According to GGA-PBE, Si3C (R3m, no. 160) (-4.5% strain applied along the [1-100] axis) has an atomic volume of 14.3 Å3/atom.
According to SevenNet-l3i5 (machine-learned potential), CoPd3Ni2Si3 (cobalt palladium nickel silicide) (I-4m2, no. 119) has an enthalpy of formation of -0.13 eV/atom.
At the GGA-PBE level, ordered Sn0.1Si0.9 (I-4, no. 82) shows an enthalpy of formation of 0.04 eV/atom.
According to PET-OMat-S (machine-learned potential), Hf2GeTiO8 (P-4m2, no. 115) has an atomic volume of 10.8 Å3/atom.
According to GGA-PBEsol, FeVO3 (iron vanadium oxide) (R3c, no. 161) (under biaxial strain of +1.5% in the (0001) plane) (remark: doubtful) has a magnetic moment per atom of 0.60 μ_B/atom. Experiment gives unstrained FeVO3 (phase not stated) a saturation moment per atom of 0.03 μB (4.2 K, at 11 kG, weak net moment, vibrating coil magnetometer).
At the GGA-PBE level, Zr3AlN (zirconium aluminum nitride) (Cmcm, no. 63) (under biaxial strain of -1% in the (001) plane) shows a maximum first-shell bond length around nitrogen of 2.322 Å and a (001) out-of-plane strain of 0.679 %.
At the GGA-PBE level, La2FeAlO6 (lanthanum iron aluminum oxide) (C2/m, no. 12) shows a magnetic moment per atom of 0.50 μ_B/atom.
At the EAM (force field) level, intermetallic Fe5Co2PtNi2 (P4/mmm, no. 123) (remark: doubtful: it relaxed to a cell whose proportions differ from the given one's by over 8%) shows a lowest zone-center optical phonon frequency (negative if imaginary) of 73.59 cm⁻¹.